Simulation summary

ordered ZnGeP1.5Sb0.5 (C2) by PET-OMAD-S (machine-learned potential) -> incompressibility 71 GPa
NbCo4Al (F-43m), uniaxial [001] strain of -1.5% by HSE06 -> lowest optical phonon frequency at Γ (imaginary shown as negative) -45.74 cm^-1
NaZnP (P63/mmc) by HSE06 (remark: without LO-TO splitting) -> highest-frequency Γ mode without LO–TO splitting 341 cm^-1
lutetium monoxide (P63/mmc), fixed ScO cell by r2SCAN (remark: doubtful) -> average Fermi velocity 4.210 10⁵ m/s